DFT results

- Nb2Pt3S8Se2 in P-3m1, neutral S-on-Nb antisite, 45-atom cell: HSE06+D3(BJ) (remark: doubtful: the cells may differ in a second way, such as a distortion that only some of them made, so their differences needn't come from the stated change) N(E) within ~0.4 eV of EF 0.128 states/eV per atom